Computed values

We ran DD-RSH-CAM with spin-orbit coupling on LuZn3N3 [P63/mmc] and found that its computed bandgap difference (lowest direct − fundamental, DD-RSH-CAM) is 0.00 eV.

When monoclinic Ag2HgSiTe2Se2 [C2] is calculated with HSE06+D3, the atomic volume is 26.9 Å3/atom.

We ran DFT (r2SCAN) on orthorhombic SrIrIn2 [Cmcm] and found that its atomic volume is 24.3 Å3/atom.

We ran DFT (r2SCAN) on a (11-1)-oriented surface of triclinic Be8Cd8Ge16SbP31 [P1] and found that its specific surface energy is 0.83 J/m².

When a Sb-on-Bi substitution (Sb_{Bi}) in orthorhombic bismuth tantalate (BiTaO4) [Pnna] is calculated with r²SCAN, against HSE06's band edges, the donor level below the CBM is 3.39 eV.

When a (11-22)-oriented surface of trigonal CsMo3Cl7 [P-31c] is calculated with r²SCAN+U+rVV10, the specific surface energy is 0.23 J/m².

When monoclinic Dy2RuSi2 [C2/m] is calculated with DFT (r2SCAN), the calculated density is 8.17 g/cc, the formation energy ΔEcp relative to the most competing phases is -6 meV atom⁻¹ and the N(EF) is 0.48 per eV per atom.

We ran DFT (r2SCAN) on monoclinic YSb15O24 [Pm] and found that its minimum VB1–VB2 splitting over states near the VBM is 0.03 eV, its minimum eigenvalue of the hole effective-mass tensor is 4.59 m0, its effective hole mass mh* along the direction of largest mass is 10.51 m0, its depth of the highest opposite-spin valence state below the valence band maximum is 0.00 eV and its splitting between the top two valence bands at the VBM is 0.17 eV.

We ran DFT (r2SCAN) on ScHf3Si4 [Pmm2] and found that its E_f is -0.85 eV atom⁻¹.

We ran the study of doping limits (r²SCAN, against HSE06's band edges) on orthorhombic InSbS3 [Pnma] and found that its n-type doping limit below the conduction band minimum is 0.258 eV and its p-type doping limit relative to the valence band maximum is 0.80 eV.

We ran hybrid DFT (HSE06) on monoclinic Sb3AsTe6 [Cm] and found that its computed Eg is 0.57 eV.

We ran r²SCAN+rVV10 on cubic Cs15RbTa8I48 [F-43m] and found that its bulk elastic modulus is 14 GPa.

When hexagonal Ba4Nb2O9 [P-62m] is calculated with DFT (r2SCAN), the E_f is -3.13 eV atom⁻¹.

We ran DFT (r2SCAN) on a (10-14)-oriented surface of rhombohedral MoCr7 [R-3m] (no spin) and found that its specific surface energy is 3.54 J/m².

When a (110)-oriented surface of Ni-diopside (CaNiSi2O6) is calculated with r²SCAN+U (remark: with the NH3 split), the E_ads (NH3, metal/metalloid ion site) is -1.30 eV.

We ran DFT (r2SCAN) on a (1-10)-oriented surface of triclinic ZrZn16Ge15As8P24 [P1] and found that its specific surface energy is 0.86 J/m².

We ran DFT (r2SCAN) on monoclinic Cu2NiSnO4 [P2/m] and found that its E_f is -1.17 eV atom⁻¹.

When a (10-10)-oriented surface of hexagonal AcMg3Zn2 [P6/mmm] is calculated with DFT (r2SCAN), the non-dissociative CH4 adsorption energy with the r2SCAN functional is -0.12 eV.

We ran DFT (r2SCAN) on a (10-10)-oriented surface of NiAs-type titanium monoantimonide and found that its H adsorption energy (r2SCAN) is -0.77 eV, its S adsorption energy (r2SCAN) is -2.43 eV and its hydrogen adsorption energy minus sulfur adsorption energy with the r2SCAN meta-GGA functional is 1.66 eV.

We ran DFT (r2SCAN) on orthorhombic VFe14Al [Cmmm] (remark: 43% if the elements aren't told apart) and found that its dominant facet family's share of the equilibrium crystal shape (ECS) area is 29 %.

When tetragonal Ni2Cu [I4/mmm] is calculated with DFT (r2SCAN), the bulk elastic modulus is 198 GPa.

We ran DFT (r2SCAN) on a (310)-oriented surface of tetragonal NdCu4Al8 [I4/mmm] and found that its E_vac − EF is 4.19 eV.

When orthorhombic Ca2PtO4 [Cmmm] is calculated with r²SCAN+U, scaled to measurement, the Mn²⁺ emission energy (r2SCAN+U) is 1.95 eV.

When rock-salt gallium nitride is calculated with hybrid DFT (HSE06), the computed Eg is 1.91 eV. In experiments on GaN (P63mc), the band gap is 3.39 eV (300 K).